First-principles data

crystal  symmetry  theory  result
Pd6AuIn5  Immm  r2SCAN  average volume of palladium atoms by Bader partitioning 17.9 Å^3; average volume of gold atoms by Bader partitioning 19.8 Å^3; average volume of indium atoms by Bader partitioning 15.8 Å^3
LaCoB5O10  P2_1/c  r2SCAN+U  average volume of lanthanum atoms by Bader partitioning 17.3 Å^3; average volume of cobalt atoms by Bader partitioning 10.0 Å^3; average volume of boron atoms by Bader partitioning 1.3 Å^3; average volume of oxygen atoms by Bader partitioning 12.6 Å^3
C7H7Cl2CuNO  P-1  r2SCAN+rVV10  average volume of nitrogen atoms by Bader partitioning 12.6 Å^3; average volume of hydrogen atoms by Bader partitioning 5.6 Å^3; average volume of copper atoms by Bader partitioning 11.9 Å^3; average volume of carbon atoms by Bader partitioning 9.6 Å^3; average volume of oxygen atoms by Bader partitioning 15.2 Å^3; average volume of chlorine atoms by Bader partitioning 30.0 Å^3
Rb2Co2NpS4  C2/m  r2SCAN  average volume of rubidium atoms by Bader partitioning 27.2 Å^3; average volume of cobalt atoms by Bader partitioning 13.0 Å^3; average volume of neptunium atoms by Bader partitioning 19.9 Å^3; average volume of sulfur atoms by Bader partitioning 28.6 Å^3
KCuMoCl6  C2/c  r2SCAN+U+rVV10  average volume of potassium atoms by Bader partitioning 21.6 Å^3; average volume of copper atoms by Bader partitioning 10.6 Å^3; average volume of molybdenum atoms by Bader partitioning 14.0 Å^3; average volume of chlorine atoms by Bader partitioning 30.2 Å^3
AlTa4Te8  F-43m  r2SCAN+rVV10  average volume of aluminum atoms by Bader partitioning 8.9 Å^3; average volume of tantalum atoms by Bader partitioning 16.3 Å^3; average volume of tellurium atoms by Bader partitioning 34.0 Å^3
La2SnSe  I4_1/amd  r2SCAN+rVV10  average volume of lanthanum atoms by Bader partitioning 24.6 Å^3; average volume of tin atoms by Bader partitioning 43.3 Å^3; average volume of selenium atoms by Bader partitioning 35.3 Å^3
Pt2InS3  P-3m1  r2SCAN  average volume of platinum atoms by Bader partitioning 18.5 Å^3; average volume of indium atoms by Bader partitioning 19.9 Å^3; average volume of sulfur atoms by Bader partitioning 20.0 Å^3
CrCo5Al4  P4/mmm  r2SCAN  average volume of chromium atoms by Bader partitioning 10.0 Å^3; average volume of cobalt atoms by Bader partitioning 16.7 Å^3; average volume of aluminum atoms by Bader partitioning 5.1 Å^3
VMnRuRh  F-43m  r2SCAN  average volume of vanadium atoms by Bader partitioning 9.4 Å^3; average volume of manganese atoms by Bader partitioning 10.2 Å^3; average volume of ruthenium atoms by Bader partitioning 17.5 Å^3; average volume of rhodium atoms by Bader partitioning 17.4 Å^3
CuMg14CoO16  Pmmm  r2SCAN+U  average volume of copper atoms by Bader partitioning 8.8 Å^3; average volume of magnesium atoms by Bader partitioning 4.5 Å^3; average volume of cobalt atoms by Bader partitioning 8.8 Å^3; average volume of oxygen atoms by Bader partitioning 13.7 Å^3
Sc4Ni3C5  C2/m  r2SCAN  average volume of scandium atoms by Bader partitioning 10.7 Å^3; average volume of nickel atoms by Bader partitioning 15.6 Å^3; average volume of carbon atoms by Bader partitioning 12.2 Å^3
YMgSn2  P4/mmm  r2SCAN  average volume of yttrium atoms by Bader partitioning 17.4 Å^3; average volume of magnesium atoms by Bader partitioning 8.5 Å^3; average volume of tin atoms by Bader partitioning 36.3 Å^3
Cu7Au3Ga4  C2/m  r2SCAN  average volume of copper atoms by Bader partitioning 12.1 Å^3; average volume of gold atoms by Bader partitioning 19.7 Å^3; average volume of gallium atoms by Bader partitioning 13.1 Å^3
K3AgCr2O8  P-3m1  r2SCAN  average volume of potassium atoms by Bader partitioning 19.0 Å^3; average volume of silver atoms by Bader partitioning 17.1 Å^3; average volume of chromium atoms by Bader partitioning 7.2 Å^3; average volume of oxygen atoms by Bader partitioning 16.5 Å^3
La2PS  R-3m  r2SCAN+rVV10  average volume of lanthanum atoms by Bader partitioning 22.4 Å^3; average volume of phosphorus atoms by Bader partitioning 31.6 Å^3; average volume of sulfur atoms by Bader partitioning 29.4 Å^3
L11 PtCu  R-3m  r2SCAN  average volume of platinum atoms by Bader partitioning 16.4 Å^3; average volume of copper atoms by Bader partitioning 10.9 Å^3
Tl6TeS2  P31m  r2SCAN+rVV10  average volume of thallium atoms by Bader partitioning 30.4 Å^3; average volume of tellurium atoms by Bader partitioning 38.9 Å^3; average volume of sulfur atoms by Bader partitioning 27.5 Å^3
Mg3Ga12Al  P4/mmm  r2SCAN  average volume of magnesium atoms by Bader partitioning 6.2 Å^3; average volume of gallium atoms by Bader partitioning 20.8 Å^3; average volume of aluminum atoms by Bader partitioning 14.1 Å^3
LaYMg2Au4  R-3m  r2SCAN  average volume of lanthanum atoms by Bader partitioning 22.1 Å^3; average volume of yttrium atoms by Bader partitioning 15.0 Å^3; average volume of magnesium atoms by Bader partitioning 6.9 Å^3; average volume of gold atoms by Bader partitioning 31.4 Å^3
NaLaFeWO6  P21  r2SCAN+U  average volume of sodium atoms by Bader partitioning 8.5 Å^3; average volume of lanthanum atoms by Bader partitioning 17.2 Å^3; average volume of iron atoms by Bader partitioning 9.3 Å^3; average volume of tungsten atoms by Bader partitioning 8.6 Å^3; average volume of oxygen atoms by Bader partitioning 13.2 Å^3
C5H12ClNO2  P2_1  r2SCAN+rVV10  average volume of carbon atoms by Bader partitioning 7.5 Å^3; average volume of hydrogen atoms by Bader partitioning 5.1 Å^3; average volume of oxygen atoms by Bader partitioning 17.7 Å^3; average volume of nitrogen atoms by Bader partitioning 12.5 Å^3; average volume of chlorine atoms by Bader partitioning 34.2 Å^3
Ac2MgZrO6  P2_1/c  r2SCAN  average volume of magnesium atoms by Bader partitioning 4.6 Å^3; average volume of actinium atoms by Bader partitioning 20.8 Å^3; average volume of zirconium atoms by Bader partitioning 9.7 Å^3; average volume of oxygen atoms by Bader partitioning 13.8 Å^3
CoCuAs  P4/nmm  r2SCAN  average volume of cobalt atoms by Bader partitioning 10.4 Å^3; average volume of copper atoms by Bader partitioning 11.9 Å^3; average volume of arsenic atoms by Bader partitioning 17.0 Å^3